According to HSE06, monoclinic Cd3PbS2Se2 (C2) (remark: doubtful: it includes the strain energy of another functional's geometry) has an energy of mixing from PbCd3Se4 and PbCd3S4 in the I-42m structure of -0.764 meV/atom.